the HF/H3O⁺ etching of the Ge-H bond of the Ge(SiH3)3-H cluster (model for SiGe) in water (3 extra explicit H2O, [preassociated etchant] = 1 M, direct route, no adduct) was studied in ωB97M-V/SMD//B3LYP-D4 (remark: this method missed its lab check), where its electronic energy of the pre-reaction complex with respect to the separated reactants equals -21.0 kJ/mol, its relative electronic energy of the TS (Ge-F formation, Ge-H cleavage, 3 H transfers) vs. separated reactants equals 87.8 kJ/mol and its electronic energy of the post-reactive complex measured from the reactants at infinite separation equals -16.6 kJ/mol. Within RPBE//r2SCAN+rVV10, the etch reaction ScF3(s) + DME(g) → ScF3(DME)(g) (DME = 1,2-dimethoxyethane) of ScF3 (bulk) (Pm-3m) (remark: only r2SCAN+rVV10 has a lab check's verdict) is found to have a ΔE_rxn per atom removed (overall reaction) of 1.27 eV. Within r2SCAN+rVV10, rock salt AlN with Zn on 25% of the cation sites and Mo on 8.33% of the cation sites (stress-free, one quasi-random Al32Zn12Mo4N48 cell) is found to have an average QTAIM atomic charge of Al of 2.53 e, an average QTAIM atomic charge of Zn of 1.21 e, an average QTAIM atomic charge of Mo of 2.35 e and an average QTAIM atomic charge of N of -2.19 e. Within optB86b-vdW on r2SCAN geometries, Co in solid solution in zirconium disilicide (ZrSi2) (Cmcm) (chemical-potential range limited by precipitation of the pure elements or by vacancies forming spontaneously, without other compounds as competing phases) (remark: not checked against measurements) is found to have an activation energy for interstitial diffusion at equilibrium under Zr-rich conditions, referenced to the most stable site of 3.60 eV and an activation energy for interstitial diffusion at equilibrium under Si-rich conditions, referenced to the most stable site of 3.60 eV. Within HSE06 on r2SCAN geometries, an O atom (bonded to 3 In and 1 Ga; 2.72 Å from the defect) at an O vacancy (charge +2; the missing O was bonded to 3 In; nearest metals In at 2.2 Å, In at 2.3 Å, In at 2.5 Å, In at 3.4 Å and In at 3.4 Å) in a-InGaO (In:Ga = 2:1) (remark: such values missed their lab check; a learned potential made the glass) is found to have a ¹⁷O QCC (C_Q) of -2.70 MHz. a Si vacancy near the Si3N4/Si(111) interface (7.0 Å deep on the Si side of interface 1, 4 Si bonds at the site) was studied in HSE (remark: one site in one model), where its net spin magnetic moment in charge state -2 equals 0.00 Bohr magnetons and its d(Si–Si), shortest across the vacancy in the -2 charge state equals 2.98 Å. Within RPBE ΔSCF on r2SCAN+rVV10 geometries, a C atom (bonded to H and 2 C, and to W of the surface; C-C 1.49 to 1.50 Å, C-surface W 2.36 Å) of intact adsorbed RuCp2 on bare W(110) slab (adsorbate coverage of 0.88 per nm²) (remark: its lab check passed, but had no case like this; partly dissociated, with a bond stretched by over 18%) is found to have a C 1s binding energy (referenced to the Fermi level, calibrated to one measured line) of 284.32 eV. Within GGA-PBEsol, W/m-ZrO2(-111) (single adatom, clean surface) (without surface reaction) (remark: the same calculation in r2SCAN+rVV10 missed its lab check; rests on an intact structure that is metastable against reacting with the surface) is found to have an Eb = E_slab + E_atom − E_slab+atom of 3.39 eV. Within r2SCAN on PBEsol geometries, randomly placed W atoms on Ru sites in Ru (P63/mmc) (6.2 per 100 lattice sites) is found to have an approx. Ru share of PDOS(EF) of 95 % and an approx. W share of PDOS(EF) of 5 %. One Ne atom in amorphous SiOCN (hydrogen content 11 at.%, cell composition Si40O40N18C10H14) (at one cell's bottleneck, in a ring of 8 Si, 2 C, 1 N and 5 O atoms, centred 2.07 Å from the nearest atom of the undisturbed glass, closest contact Ne to H 2.28 Å, at the transition state) was studied in r2SCAN+rVV10 (remark: the glass is a bond-switching model), where its q_Bader(Ne) equals -0.04 e, its maximum displacement d_max of any glass atom equals 0.95 Å and its glass strain energy equals 0.19 eV. a free-standing α-Al2O3(0001) slab (corundum, R-3c) with 7 cation layers (indexed on a 4.8 × 4.8 × 13.0 Å cell, 2×2 supercell, clean, 1 Sc substituting for Al per 78 Å² cell in the outermost cation layer) was studied in one-shot HSE06 on r2SCAN+rVV10 orbitals and geometries (remark: not checked against measurements; the k-mesh can miss a band edge), where its ionization energy (IE) on the side nearer the dopant atoms equals 6.51 eV, its ionisation potential of the surface furthest from the dopants equals 7.45 eV, its electron affinity Eea of the film face nearer the dopant atoms equals 1.15 eV, its EA (far face) equals 2.08 eV and its calculated band gap (counting any surface states) equals 5.36 eV. Within r²SCAN, one impact of a neutral 25 eV Kr atom on GaN(0001), with three Cl for every four top Ga atoms (incident along the normal, on a line that passes 1.42 Å from Cl 1.8 Å above the top and 0.16 Å from Ga 0.1 Å below the top, slab at 0 K) (remark: not checked against measurements; one trajectory, not a mean; too near zero to tell its sign) is found to have a ΔE from the pre-impact slab and free projectile to the relaxed slab and everything that left it, at rest of 0.01 eV.